Calculations on ramsdellite-type TiO2 with DFT-r2SCAN yield a bulk over shear modulus of 1.49, a longitudinal sound speed of 6.58 km/s, a transverse sound speed of 3.92 km/s, a mean sound speed of 4.34 km/s, a Debye temperature of 575 K and a minimum lattice thermal conductivity of 1.6 W/(m K). When TiO2 (phase not stated) is measured, the longitudinal speed of sound is 9.26 km/s (298 K). When TiO2 (rutile, P42/mnm) is measured, the transverse speed of sound is 5400 m/s (average value) and the Debye temperature is 758 K (single crystal, calorimetric, low-temperature limit, helium range).
Calculations on Zr3PtAu2Al3 (P-62m) with DFT-r2SCAN (remark: metallic, and in good metals electrons carry most of the heat) yield a bulk over shear modulus of 2.01, a longitudinal sound speed of 5.15 km/s, a transverse sound speed of 2.82 km/s, a mean sound speed of 3.14 km/s, a Debye temperature of 355 K and a minimum lattice thermal conductivity of 0.87 W/(m K).
Calculations on SrZrAs2 (P6_3/mmc) with r2SCAN+rVV10 (remark: metallic, and in good metals electrons carry most of the heat) yield a bulk over shear modulus of 1.66, a longitudinal sound speed of 4.92 km/s, a transverse sound speed of 2.84 km/s, a mean sound speed of 3.15 km/s, a Debye temperature of 323 K and a minimum lattice thermal conductivity of 0.70 W/(m K).
With DFT-r2SCAN, we obtain for SrCa2Pd6PtB2 (R-3m) (remark: metallic, and in good metals electrons carry most of the heat) a bulk over shear modulus of 2.36, a longitudinal sound speed of 4.64 km/s, a transverse sound speed of 2.42 km/s, a mean sound speed of 2.70 km/s, a Debye temperature of 314 K and a minimum lattice thermal conductivity of 0.80 W/(m K).
With DFT-r2SCAN, we obtain for GaSiO3 (P-31m) a bulk over shear modulus of 1.99, a longitudinal sound speed of 7.90 km/s, a transverse sound speed of 4.33 km/s, a mean sound speed of 4.83 km/s, a Debye temperature of 639 K and a minimum lattice thermal conductivity of 1.8 W/(m K).
Calculations on AgPtAuO4 (Imma) with DFT-r2SCAN yield a bulk over shear modulus of 6.28, a longitudinal sound speed of 3.86 km/s, a transverse sound speed of 1.40 km/s, a mean sound speed of 1.59 km/s, a Debye temperature of 198 K and a minimum lattice thermal conductivity of 0.65 W/(m K).
With DFT-r2SCAN, we obtain for Zr2IrAs (P2_1/m) (remark: metallic, and in good metals electrons carry most of the heat) a bulk over shear modulus of 2.12, a longitudinal sound speed of 5.03 km/s, a transverse sound speed of 2.71 km/s, a mean sound speed of 3.02 km/s, a Debye temperature of 336 K and a minimum lattice thermal conductivity of 0.81 W/(m K).
Calculations on Rb2Ba6Sb5HO (I4/mcm) with r2SCAN+rVV10 yield a bulk over shear modulus of 1.63, a longitudinal sound speed of 3.20 km/s, a transverse sound speed of 1.86 km/s, a mean sound speed of 2.06 km/s, a Debye temperature of 185 K and a minimum lattice thermal conductivity of 0.35 W/(m K).
With DFT-r2SCAN, we obtain for YbMnGe (Pnma) (remark: metallic, and in good metals electrons carry most of the heat) a bulk over shear modulus of 1.39, a longitudinal sound speed of 3.95 km/s, a transverse sound speed of 2.40 km/s, a mean sound speed of 2.65 km/s, a Debye temperature of 290 K and a minimum lattice thermal conductivity of 0.66 W/(m K).
With r2SCAN+rVV10, we obtain for La4SiSbN (Cmcm) (remark: metallic, and in good metals electrons carry most of the heat) a bulk over shear modulus of 2.43, a longitudinal sound speed of 4.14 km/s, a transverse sound speed of 2.13 km/s, a mean sound speed of 2.39 km/s, a Debye temperature of 233 K and a minimum lattice thermal conductivity of 0.50 W/(m K).
With DFT-r2SCAN, we obtain for Y4MgAgAl2 (R-3m) (remark: metallic, and in good metals electrons carry most of the heat) a bulk over shear modulus of 1.67, a longitudinal sound speed of 4.98 km/s, a transverse sound speed of 2.88 km/s, a mean sound speed of 3.19 km/s, a Debye temperature of 327 K and a minimum lattice thermal conductivity of 0.71 W/(m K).
With DFT-r2SCAN, we obtain for Ti2Ni (Fd-3m) (remark: metallic, and in good metals electrons carry most of the heat) a bulk over shear modulus of 3.00, a longitudinal sound speed of 6.15 km/s, a transverse sound speed of 2.96 km/s, a mean sound speed of 3.32 km/s, a Debye temperature of 403 K and a minimum lattice thermal conductivity of 1.1 W/(m K).
Calculations on ZrNb4 (C2/m) with DFT-r2SCAN (remark: metallic, and in good metals electrons carry most of the heat) yield a bulk over shear modulus of 9.68, a longitudinal sound speed of 4.55 km/s, a transverse sound speed of 1.37 km/s, a mean sound speed of 1.56 km/s, a Debye temperature of 175 K and a minimum lattice thermal conductivity of 0.57 W/(m K).
With DFT-r2SCAN, we obtain for TaRhPd6 (I4/mmm) (remark: metallic, and in good metals electrons carry most of the heat) a bulk over shear modulus of 2.52, a longitudinal sound speed of 4.97 km/s, a transverse sound speed of 2.53 km/s, a mean sound speed of 2.83 km/s, a Debye temperature of 343 K and a minimum lattice thermal conductivity of 0.92 W/(m K).
With DFT-r2SCAN, we obtain for CaMg4S5 (C2/m) a bulk over shear modulus of 1.45, a longitudinal sound speed of 7.34 km/s, a transverse sound speed of 4.40 km/s, a mean sound speed of 4.87 km/s, a Debye temperature of 546 K and a minimum lattice thermal conductivity of 1.3 W/(m K).
Calculations on La2YAs3 (P-3m1) with r2SCAN+rVV10 (remark: metallic, and in good metals electrons carry most of the heat) yield a bulk over shear modulus of 1.57, a longitudinal sound speed of 4.86 km/s, a transverse sound speed of 2.85 km/s, a mean sound speed of 3.16 km/s, a Debye temperature of 311 K and a minimum lattice thermal conductivity of 0.64 W/(m K).